DFT results

a-HfO2 (6.7 OH/nm²), reaction [C4H9S]* + ZrCl4 → Cl* + [C4H9S]ZrCl3 at a full inhibitor layer of butanethiol (bound by BuSH + OH* → C4H9S* + H2O; 3.3 per nm²), slab cell with a surface area of 1.19 nm²; r2SCAN+rVV10 (remark: not checked against measurements; in the adsorbed product the ligand only bridges to the surface; one patch of a glass that a learned potential made); energy of the adsorbed products relative to the separated reactants -1.02 eV